Calculated properties

According to MACE-MPA-0 (machine-learned potential), monoclinic Sr$_2$MgIn$_3$ (Cm) (remark: without LO-TO splitting) has a highest optical phonon frequency at Γ of 205 cm⁻¹.